First-principles data

| Formula | Case | Method | Remark | Result |
|---|---|---|---|---|
| polar orthorhombic (Pca21) HfO2 with Si on 6.25% of the cation sites | (001) film at -1% biaxial strain, one quasi-random Hf30Si2O64 cell | PBEsol | not checked against measurements | cell length a 5.212 angstrom; lattice constant b 4.938 angstrom; c-axis lattice parameter 5.045 angstrom |
| amorphous In-Zn oxide (In:Zn = 1:3) | H atom (of a hydroxyl; nearest O at 1.014 and 1.49 Å; its O has Zn at 1.97 Å (which has 4 O), Zn at 1.99 Å (5 O), Zn at 2.02 Å (3 O)) at interstitial H (charge -1; as a hydroxyl; nearest metals Zn at 2.2 Å, Zn at 2.3 Å, Zn at 2.4 Å, Zn at 2.6 Å and In at 2.8 Å) | HSE06 on r²SCAN geometries | such values missed their lab check, which had only other elements; a learned potential made the glass; it may ionize in a larger cell; metals trap two of the electrons, and in HSE06 such forms are almost never as stable as charge +1 | nuclear quadrupole coupling constant C_Q of ²H 0.161 MHz; asymmetry parameter of the nuclear quadrupole interaction 0.06 |
| aqueous cleavage of the Ti-N bond of Ti(OOH)(OH)2-NHTi(OH)3 (a cluster model of titanium nitride in peroxide) by OH⁻ | 3 additional explicit water molecules, 1 M etchant, hydrolysis | ωB97M-V/SMD//B3LYP-D4 | this method missed its lab check; includes the metal's uptake of water; the metal may hold too few waters; forms with a further bridge, which can be much lower, were left out | G(reactant complex) − G(separated reactants) at 25 °C -38.2 kJ mol⁻¹; Gibbs energy of activation Δ‡G from separated reactants (titanium–nitrogen bond cleavage, T = 25 °C) -26.7 kJ mol⁻¹; ΔGPC relative to isolated reactants (T = 25 °C) -134.0 kJ mol⁻¹ |
| a free-standing (111) film of 5 cation layers cut from polar orthorhombic (Pca21) Hf0.5Zr0.5O2 | polar axis c, Hf and Zr in alternate planes, 1×2 cell, with 1 × (F⁻ added on the positive face and O replaced by F on the negative face) per 91 Å² cell | r²SCAN+rVV10 | not checked against measurements; the k-mesh can miss a band edge | ionization energy at the positive polar face 6.54 eV; ionization energy of the negative polar surface 7.11 eV; electron affinity E_vac − EC on the side with positive bound polarization charge 2.95 eV; electron affinity E_vac − EC on the side with negative bound polarization charge 3.52 eV; calculated band-gap energy (counting any surface states) 3.59 eV |
| amorphous In-Ga-O with In:Ga = 1:2 | Ga atom (neighbours O at 1.79, 1.80, 1.93 and 1.96 Å; nearest metal Ga at 3.05 Å; 2.15 Å from the defect) at an O vacancy (charge +2; the missing O was bonded to 1 In and 2 Ga; nearest metals In at 1.9 Å, Ga at 2.0 Å, Ga at 2.1 Å, In at 3.3 Å and In at 3.4 Å) | LAK on r²SCAN geometries | such values missed their lab check; a learned potential made the glass; includes a lasting rearrangement of the glass; the sign means little, as η is near 1 | ⁷¹Ga quadrupolar coupling constant C_Q 28.3 MHz; asymmetry parameter of the nuclear quadrupole interaction 0.90 |
| NH₂ on the Si(100)-(2×1):Cl surface, one Cl on every dimer atom | coverage 0.85 per nm², reacted: its N on 2 Si, inserted into a surface bond, and in the surface 1 Si-Si bond opened | RPBE-D3//r²SCAN+rVV10 | not checked against measurements; electrons probably enter the slab's conduction band, so it's sensitive to the cell and method; other products may be lower | energy of reactive adsorption from the gas phase, negative for exothermic adsorption -2.20 eV |
| a-Si₃N₄ with an areal density of 4.3 per nm² for NH₂ and 4.3 per nm² for NH | RuO4 adsorbed on a full inhibitor layer of 2,2,6,6-tetramethyl-3,5-heptanedione (enol) (bound by Hthd + NH2* → C11H19O2* + NH3; 1.7 per nm²), supercell area 1.16 nm², p_gas = 10 Pa | transition-state theory on rev-vdW-DF2//r²SCAN+rVV10 | not checked against measurements; its electronic state is in doubt; one patch of a glass that a learned potential made; the slab has a lower form; with estimated vibrations | log10 of the fractional coverage of physisorbed or chemisorbed intact molecules in equilibrium with the gas at 250 °C, not counting reactions -7.4 |
| Sc-doped wurtzite GaN with Sc on 25% of cation sites | (0001) film, -3% biaxial strain, one Ga₃₆Sc₁₂N₄₈ SQS | PBEsol | not checked against measurements | kt² 1.3 % |